Compound & Space group & Theory & Elastic constant C44 [GPa] & Poisson's ratio (Hill average) & Longitudinal speed of sound in a polycrystal [km/s] & Transverse speed of sound in a polycrystal [km/s] & Elastic Debye temperature [K] \\
\hline
Zr3W2 & I4/mmm & PET-OMat-S (machine-learned potential) & 11.54 & 0.422 & 3.572 & 1.314 & 164.0 \\
V$_{5}$Ta & #164 & PET-MAD-S 1.6 (machine-learned potential) & 41.62 & 0.391 & 4.780 & 2.022 & 280.2 \\
BaPt2As & I-42d & HISS & 10.54 & 0.384 & 3.487 & 1.516 & 168.7 \\
Cd7S4Te3 & R3m & Stillinger-Weber (force field) & 26.22 & 0.270 & 3.990 & 2.239 & 243.0 \\